Task: estimate the HSE06 on r2SCAN geometries result for an In atom (bonded to 5 O at 2.05 to 2.31 Å) in In-Zn-O in the amorphous phase (In:Zn at. ratio 1:1) (sample 5, generated by quenching, no defect introduced) (remark: such values missed their lab check, which had only other elements; a learned potential made the glass).
Answer: ¹¹⁵In quadrupole coupling C_Q (eQV_zz/h) 111 MHz

Task: estimate the LAK on r2SCAN geometries result for an In atom (bonded to 6 O; 3.53 Å from the defect) at interstitial H (charge -1; as H on metal; nearest metals Zn at 1.6 Å, In at 1.9 Å, Zn at 2.5 Å, Ga at 3.5 Å and Ga at 3.5 Å) in InGaZnO$_{4}$ (amorphous) (remark: such values missed their lab check, which had only other elements; a learned potential made the glass; usually not the lowest form at this charge).
Answer: ¹¹⁵In quadrupole coupling C_Q (eQV_zz/h) 225 MHz